| Crystal | Symmetry | System | Method | Remark | Result |
|---|---|---|---|---|---|
| alpha-Al$_2$O$_3$ | - | point defect Ru$_\text{i}$ | r2SCAN with HSE06 band edges | further charges may be stable | 0–0 transition energy for hole capture starting from charge state +1 5.49 eV; reorganization energy for hole capture by the q = +1 defect 1.67 eV; avg. phonon energy (h⁺ capture at q = +1) 80 meV; lower bound on the HR factor for hole capture at charge +1 21.0; classical energy barrier for hole capture by multiphonon emission at charge +1 2.18 eV; PL band maximum ħω_max for radiative capture of a VBM hole in charge state +1 3.82 eV |
| LaB3O6 | C2/c | interstitial B | r2SCAN with HSE06 band edges | further charges may be stable | 0–0 transition energy for hole capture starting from charge state -2 5.87 eV; reorganization energy for hole capture by the q = -2 defect 1.23 eV; avg. phonon energy (h⁺ capture at q = -2) 79 meV; lower bound on the HR factor for hole capture at charge -2 15.6; classical energy barrier for hole capture by multiphonon emission at charge -2 4.39 eV; PL band maximum ħω_max for radiative capture of a VBM hole in charge state -2 4.64 eV |